Task: estimate the PBEsol on r2SCAN+rVV10 geometries result for an isolated slab with 6 metal-atom layers built from bulk ferroelectric Pca21 ZrO2 in the (100) orientation (c-axis polarization, 4 H2O added to each side of the slab, in-plane cell area 26 Å²) (remark: not checked against measurements).
Answer: energy above the monoclinic bulk (space group P21/c), with H2O referenced to the free molecule at 0 K -233.8 meV per cation and bulk energy difference ΔE, parent phase minus monoclinic (P21/c) phase 52.3 meV per cation

Q: What does LDA on r2SCAN+rVV10 geometries give for an unsupported (010) nanosheet comprising 6 cationic layers of m-Hf0.5Zr0.5O2 (P21/c) (alternating planes of hafnium and zirconium, uptake of 1 H2O per 27 Å² cell on each face) (remark: not checked against measurements)?
A: The energy above the monoclinic bulk (space group P21/c), with H2O referenced to the free molecule at 0 K is 158.5 meV per cation.

Q: What does r2SCAN+rVV10 give for a freestanding HfO2 membrane with (101) faces and 5 cation layers, derived from the tetragonal P42/nmc polymorph (planes indexed using lattice constants 3.6, 3.6, 5.2 Å, after adsorption of 4 H2O on each face of the 45 Å² cell) (remark: not checked against measurements; it may have no barrier to the lower form; only metastable)?
A: The energy above the monoclinic bulk (space group P21/c), with H2O referenced to the free molecule at 0 K is 40.5 meV per cation and the E − E_min (E_min: lowest energy found for this film) is 4 meV per cation.